First-principles data

According to r2SCAN, Sr2Ca2P2O (I4/mmm, No. 139) has a compression modulus of 61 GPa.
According to r2SCAN+rVV10, Ta8Os (I4/mmm, No. 139) has a compression modulus of 228 GPa.
According to r2SCAN+D4, HfS3 (P21/m, No. 11) has a compression modulus of 41 GPa.
At the r2SCAN level, HfZr3O (P-1, No. 2) shows a compression modulus of 131 GPa.
At the PBEsol level, YPt4 (Imma, No. 74) shows a compression modulus of 201 GPa.
At the r2SCAN level, La3GaOS5 (Pnma, No. 62) shows a compression modulus of 76 GPa.
At the r2SCAN+rVV10 level, Rb2Sn2O3 (I213, No. 199) shows a compression modulus of 28 GPa.
At the r2SCAN level, BaAu4Ga4 (I4/m, No. 87) shows a compression modulus of 74 GPa.
At the r2SCAN+rVV10 level, YCuSb2 (P4/nmm, No. 129) shows a compression modulus of 79 GPa.
According to r2SCAN+U+rVV10, CsTlMnCl4 (P21/m, No. 11) has a compression modulus of 16 GPa.
According to r2SCAN+rVV10, RbLiBeTe2 (I-4m2, No. 119) has a compression modulus of 28 GPa.
According to r2SCAN, Zn2SiSe4 (I-4, No. 82) has a compression modulus of 47 GPa.